Simulation summary

An O atom (bonded to 3 In and 1 Ga at 1.84 to 2.19 Å) in a-InGaZnO₄ cooled at a rate of 3 × 10¹² K/s (defect-free, melt-quenched sample 3) was studied in DFT-r2SCAN (remark: such values missed their lab check; a learned potential made the glass), where its ¹⁷O C_Q equals 1.92 MHz and its electric field gradient asymmetry parameter equals 0.67.